Simulation summary

## CrCTe [Pmn21], -1% isotropic strain within the (010) plane
LDA results
density of states within about 0.2 eV of the Fermi level: 0.372 states/eV per atom
spin polarisation near the Fermi level: 62.49 %
largest spin moment on one atom: 2.545 μB

## hexagonal boron nitride, under uniaxial strain of -2.4% in the [1-100] direction
non-SCC DFTB+LJ (tight binding) results
remark: doubtful
hole mass (harmonic mean over directions): 0.917 m_e

## NbW3S8 [P-6m2], +2% axial strain along [0001] at fixed cross-section
PBE+D3(BJ) results
mean distance to the nearest neighbour: 2.423 Å
shortest distance from W to its first shell of neighbours: 2.416 Å
longest distance from W to its first shell of neighbours: 2.416 Å

## Hg2Mg2SeSTe2 [Pmm2]
PW91 results
volume: 31.5 Å³/atom

## W3AlC2 [P63/mmc]
LDA results
volume: 12.1 Å³/atom

## t-zirconium(IV) oxide
GW (G0W0 from PBE) results
theoretical smallest direct gap: 5.689 eV
experimental value: ZrO2 (tetragonal, P42/nmc): smallest direct gap 5.87 eV (film, nanostructure, 5 nm layers in Al2O3 nanolaminate, Al2O3 absorption subtracted, optical transmission and reflection)

## Ge4Si [Imma], -1.5% isotropic strain within the (001) plane
GFN1-xTB (tight binding) results
volume: 23.5 Å³/atom

## ScCu2InO4 [P-3m1]
GW (G0W0 from PBE) results
theoretical band gap: 1.78 eV

## TaCd3 [Pm-3m]
LDA (VWN) results
theoretical band gap: 0.00 eV

## B1 magnesium monosulfide
PW91 results
remark: doubtful
hole mass (harmonic mean over directions): 0.509 m_e

## TaNbC2 [P-6], -1.5% isotropic strain within the (0001) plane
SevenNet-0 (machine-learned potential) results
energy relative to the unstrained cell: 7.147 meV/atom
mean in-plane stress, positive in tension: -6.211 GPa

## HfNbO4 [P-4m2]
MACE-MPA-0 (machine-learned potential) results
volume: 11.1 Å³/atom

## In2AlP2As [P3m1]
r2SCAN results
hole mass (harmonic mean over directions): 0.206 m_e

## Nb2Si2Ge3C [Fmm2]
rev-vdW-DF2 results
density of states at the Fermi level: 0.639 states/eV per atom

## K5AuO2I2 [Pbam], at 4 GPa
PBE0 results
theoretical band gap: 4.68 eV

## Ge2SSe [R-3m]
PBEsol results
elastic constant C44: 73.37 GPa
Poisson's ratio (Hill average): 0.201
longitudinal speed of sound in a polycrystal: 5.111 km/s
transverse speed of sound in a polycrystal: 3.126 km/s
elastic Debye temperature: 377.1 K